At the PET-OMat-S (machine-learned potential) level, the Ti-W-Cu compound Ti2WCu (#123) shows a C44 of 44.45 GPa, a ν (Hill average) of 0.358, a longitudinal wave velocity of the polycrystalline aggregate of 4.684 km/s, a transverse elastic wave velocity in the polycrystal of 2.202 km/s and a Debye temperature derived from elastic moduli of 296.4 K.
According to r2SCAN, In3GaP2Sb2 (#5) (+1% biaxial strain in the (100) plane) has a lowest zone-centre optic mode frequency (negative when imaginary) of 55.29 1/cm.
At the r2SCAN level, the Hf-W-Pt compound Hf2WPt (#225) shows an e-ph coupling constant of 0.113 and a mean free path of electrons at 300 K of 23.89 nm.
According to GW (G₀W₀@r2SCAN), ZrTiGe2O8 (Immm) has a calculated energy gap of 3.26 eV.